According to GGA-PBEsol, a (11-20)-oriented surface of ordered Mg0.5Cd0.5S (P3m1) (thickness t = 4.1 Å) has a surface energy of 0.4 J/m2.
At the GGA-PBE level, a (110)-oriented surface of CoFe (Pm-3m) (thickness t = 5.9 Å) (remark: doubtful: it includes the strain energy of another functional's geometry) shows a surface energy of 2.3 J/m2.
According to GGA-PBE, a (100)-oriented surface of TiTaN (Cmmm) (thickness t = 7.0 Å) has a surface energy of 2.3 J/m2.
At the GGA-PBE level, a (100)-oriented surface of HfWO4 (Pmn21) (thickness t = 9.1 Å) shows a surface energy of 0.9 J/m2.
At the PET-OMat-S (machine-learned potential) level, the (11-20) surface of FeCo2 (P-3m1) (4.9 Å film) shows a surface energy of 2.4 J/m2.
According to GGA-PBEsol, a (110)-oriented surface of Co3Ni (P4/mmm) (thickness t = 3.4 Å) has a surface energy of 2.8 J/m2.
At the PBEsol+D3(BJ) level, the (110) surface of fluorite-type Al2Cu (Fm-3m) (10.1 Å film) (remark: doubtful: it includes the strain energy of another functional's geometry) shows a surface energy of 1.9 J/m2.
At the DFT-LDA level, the (010) surface of MgZnO2 (Cm) (4.9 Å film) shows a surface energy of 1.7 J/m2.
At the MACE-MPA-0 (machine-learned potential) level, the (11-20) surface of ZrRuN2 (R-3m) (4.9 Å film) shows a surface energy of 1.6 J/m2.
At the SevenNet-0 (machine-learned potential) level, a (0001)-oriented surface of hcp Y (thickness t = 11.1 Å) shows a surface energy of 0.5 J/m2.
At the WC level, a (0001)-oriented surface of hcp Ag (P63/mmc) (thickness t = 4.8 Å) (remark: doubtful: it includes the strain energy of another functional's geometry) shows a surface energy of 1.0 J/m2. In the lab, Ag (Fm-3m) shows a mean surface energy of 1.14 J/m².
At the GGA-PBEsol level, a (010)-oriented surface of marcasite-type RuSb2 (thickness t = 10.0 Å) shows a surface energy of 1.3 J/m2.
According to PET-OMAD-S (machine-learned potential), a (010)-oriented surface of Ga3PAsSb (Imm2) (thickness t = 6.1 Å) has a surface energy of 0.6 J/m2.
At the DFT-LDA level, a (111)-oriented surface of vacancy-ordered double perovskite Cs2TeI6 (thickness t = 20.1 Å) (remark: doubtful: it includes the strain energy of another functional's geometry) shows a surface energy of 0.1 J/m2.
At the DFT-LDA level, a (010)-oriented surface of Hf3CoPd2Ge3 (Amm2) (thickness t = 11.8 Å) (remark: doubtful: it includes the strain energy of another functional's geometry) shows a surface energy of 2.4 J/m2.
At the r2SCAN meta-GGA level, a (11-20)-oriented surface of B2NP (R3m) (thickness t = 7.2 Å) shows a surface energy of 0.6 J/m2.